Calculations on the Hf_Si-Si_N associate in β-Si3N4 (charge +3, Cs symmetry, atom: the defect's Si, with 4 N and 1 Si as neighbours) with r2SCAN (remark: further local modes may be missing) yield an on-site force constant along the stiffest axis (all other atoms fixed) of 52.0 eV/Å², an intermediate principal value of the onsite force-constant tensor Φii (all other atoms clamped) of 31.3 eV/Å² and an on-site force constant along the softest direction (all other atoms fixed) of 22.9 eV/Å².